* low-density non-crystalline InGaZnO<sub>4</sub> (mass density 4.75 g/cm³), O atom (of a hydroxyl; neighbours Ga at 1.92 Å (which has 4 O), In at 2.21 Å (5 O); H at 0.992 Å; 0.99 Å from the defect) at interstitial H (charge -1; as a hydroxyl; nearest metals Ga at 2.5 Å, Zn at 2.7 Å, In at 2.8 Å, In at 3.1 Å and In at 3.1 Å): DFT (r2SCAN) (remark: such values missed their lab check; a learned potential made the glass; metals trap two of the electrons, and in HSE06 such forms are almost never as stable as charge +1; includes a lasting rearrangement of the glass) ¹⁷O NMR quadrupolar coupling parameter C_Q 6.45 MHz, electric field gradient asymmetry parameter 0.63
* a-InZnO (In:Zn = 1:3), O atom (bonded to 4 Zn; 3.42 Å from the defect) at interstitial H (charge -1; as H on metal; nearest metals Zn at 1.6 Å, Zn at 1.9 Å, In at 2.7 Å, Zn at 2.9 Å and Zn at 2.9 Å): DFT (r2SCAN) (remark: such values missed their lab check; a learned potential made the glass; usually not the lowest form at this charge; includes a lasting rearrangement of the glass) ¹⁷O NMR quadrupolar coupling parameter C_Q 1.53 MHz, electric field gradient asymmetry parameter 0.59
* a-In–Ga–Zn–O with cation ratio In:Ga:Zn = 1:3:6, O atom (bonded to 2 Ga and 1 Zn; 3.23 Å from the defect) at interstitial H (charge -1; as a hydroxyl; nearest metals Zn at 2.4 Å, Ga at 2.4 Å, Zn at 2.6 Å, Ga at 2.9 Å and Zn at 3.2 Å): DFT (r2SCAN) (remark: such values missed their lab check; a learned potential made the glass; it may ionize in a larger cell; metals trap two of the electrons, and in HSE06 such forms are almost never as stable as charge +1) ¹⁷O NMR quadrupolar coupling parameter C_Q 6.11 MHz, electric field gradient asymmetry parameter 0.33
* a-In–Ga–Zn–O with cation ratio In:Ga:Zn = 3:1:2, O atom (bonded to 1 In, 1 Ga and 1 Zn at 1.86 to 2.13 Å), pristine, quenched model 1: HSE06 on r2SCAN geometries (remark: such values missed their lab check; a learned potential made the glass) ¹⁷O NMR quadrupolar coupling parameter C_Q 4.05 MHz